DFT results

| compound | functional | remark | thermochemical threshold Eth(0 K) [eV] |
|---|---|---|---|
| the gas-phase ion-pair formation e⁻ + BH3(NHMe2) → BH2(NHMe2)⁺ + H⁻ + e⁻ | r2SCAN-D4//ωB97X-D3(BJ) | not checked against measurements | 8.91 |